Crystal; Symmetry; Case; Theory; Result
zinc metagermanate ilmenite; -; -0.75% biaxial strain parallel to (112̄0); DFT-HSE06; "computed direct band gap 4.604 eV; median optical transition energy E_med 12.29 eV"
LiMnBi; P4/nmm; at the lattice parameters of LiMnSb; PBEsol+DMFT; "maximum dynamically screened moment of a d shell in the paramagnetic state 3.727 μB; largest instantaneous d-shell magnetic moment 3.833 μB"